First-principles data

| formula | space group | functional | remark | energy of mixing from GeSe and GeS in the R-3m structure [meV/atom] |
|---|---|---|---|---|
| Ge3Se2S | P-1 | LDA | doubtful: it includes the strain energy of another functional's geometry | 0.737 |